Calculated properties

AgCu2SbTe4 (space group #121) | r2SCAN+D3(BJ) | theoretical energy band gap 0.00 eV
Ge2STe3 (space group Cm), on the lattice of Si2STe3 | r2SCAN+D3(BJ) | min. optical phonon freq. at Γ (imag. as negative) 49.05 cm^-1
IO2F (space group #9) | PET-OMat-S+D3(BJ) (machine-learned potential) | average volume per atom 16.2 Å3/atom
TiPdSn (space group P63/mmc) | optB88-vdW | mean density of states in a window of roughly ±0.2 eV centred on EF 0.913 states/eV per atom
Ga2STe2 (space group Cc) | r2SCAN+D4 | theoretical energy band gap 1.86 eV
Bi2Br4ICl (space group #8) | r2SCAN+D3(BJ) (remark: doubtful) | hole effective mass (harmonic mean over directions) 2.070 mₑ
Co2Ir2Sb4TeSe3 (space group #1) | SOGGA | highest phonon frequency at q = 0 for the cell used in the calculation 288.3 cm^-1
Sc2S2Se (space group #71) | SCAN | theoretical energy band gap 1.60 eV
Al2PAs (space group #156), +1.5% uniaxial strain along [0001] | r2SCAN | avg. transverse strain εT -0.270 %
LaZrCo2Si2 (space group #164), -1% biaxial strain in the (0001) plane | r2SCAN | min. optical phonon freq. at Γ (imag. as negative) 75.68 cm^-1
Be3Zn3S4Te2 (space group #156) | PBEsol | min. optical phonon freq. at Γ (imag. as negative) 40.06 cm^-1 | one-third of the trace of the high-frequency dielectric tensor 6.549 | mean κ_lat (T = 300 K) 18.13 W/(m K) | κL perpendicular to c at 300 K 21.02 W/(m K) | average κL at 300 K (isotopically pure) 19.45 W/(m K) | zero-frequency electronic refractive index (directional average) 2.559
GaAlN2 (space group #129), at 10 GPa | SCAN0 | theoretical energy band gap 4.83 eV